DFT results

Compound	Space group	Case	Theory	Remark	Result
MoP	P-6m2	dissolved Nb, rich limits set by the pure elements or spontaneous vacancies, ignoring other compounds	PBEsol on r2SCAN geometries	the same calculation in r2SCAN missed its lab check; this route is in doubt	activation energy for Mo-vacancy-mediated diffusion at equilibrium under Mo-rich conditions, referenced to the most stable site 6.60 eV; Q (V_Mo mechanism, equilibrium, P-rich, from the most stable site) 5.08 eV
Mo₃Al	Pm3̄n, cubic	Au dissolved, Δμ_i ≤ 0 and vacancy E_f ≥ 0 as the only bounds on the rich limits, no limits from other compounds	optB86b-vdW on r2SCAN geometries	the same calculation in r2SCAN missed its lab check; this route is in doubt	activation energy for Mo-vacancy-mediated diffusion at equilibrium under Mo-rich conditions, referenced to the most stable site 6.43 eV; Q (V_Mo mechanism, equilibrium, Al-rich, from the most stable site) 5.03 eV
MoC	P6̄m2, hexagonal	Ir dissolved, Δμ_i ≤ 0 and vacancy E_f ≥ 0 as the only bounds on the rich limits, no limits from other compounds	optB86b-vdW on r2SCAN geometries	the same calculation in r2SCAN missed its lab check	activation energy for Mo-vacancy-mediated diffusion at equilibrium under Mo-rich conditions, referenced to the most stable site 9.12 eV; Q (V_Mo mechanism, equilibrium, C-rich, from the most stable site) 8.67 eV
MoN	Pnma, orthorhombic	Rh dissolved, Δμ_i ≤ 0 and vacancy E_f ≥ 0 as the only bounds on the rich limits, no limits from other compounds	r2SCAN	this method missed its lab check; the perfect host can distort, which makes this less sure; this route is in doubt	activation energy for Mo-vacancy-mediated diffusion at equilibrium under Mo-rich conditions, referenced to the most stable site 3.19 eV; Q (V_Mo mechanism, equilibrium, N-rich, from the most stable site) 2.16 eV